{"compound": "single Pd-for-Al substitution 2.5 Å under the mixed Al–Sc termination of Al₃Sc(111)", "method": "BEEF-vdW on rescaled rev-vdW-DF2 geometries", "remark": "the same calculation in rev-vdW-DF2 missed its lab check on pure metals", "E_f(Pd_Al) with respect to solid Pd and Al [eV]": -0.66, "energy of segregation from the corresponding site 4.9 Å deep to this site (negative if favorable) [eV]": 0.17}